Computed values

At the PBEsol level, CoAl3 (P4_2/mnm) shows a bulk modulus of 118 GPa.
At the PBEsol level, In3Al2GaAs3Sb3 (P31m) shows a bulk modulus of 54 GPa.
According to PBEsol, Au3Bi5Sb (P31m) has a bulk modulus of 63 GPa.
According to PBEsol, Mg6RhBi2 (P-62m) has a bulk modulus of 46 GPa.
At the PET-OMAD-S (machine-learned potential) level, BaSrCd2Hg2 (Imm2) shows a bulk modulus of 35 GPa.
According to MACE-MPA-0 (machine-learned potential), Mo3Si4Ge2 (C2) has a bulk modulus of 221 GPa.
According to PET-MAD-S 1.6 (machine-learned potential), La3Pd4Ga4 (Immm) (remark: doubtful: it relaxed to a cell whose proportions differ from the given one's by over 8%) has a bulk modulus of 78 GPa.
At the r²SCAN level, BaAsP2 (P-1) shows a bulk modulus of 43 GPa.
At the PBEsol level, YPtGa4 (Cmcm) shows a bulk modulus of 102 GPa.
At the rVV10 level, Mn2Ga2Se5 (P-3m1) (remark: not the ground state) shows a bulk modulus of 36 GPa.
At the PET-OMAD-S (machine-learned potential) level, PdZrSb2 (P4/nmm) shows a bulk modulus of 106 GPa.
At the PET-OMAD-S (machine-learned potential) level, BaMg2AuAg (I4mm) shows a bulk modulus of 42 GPa.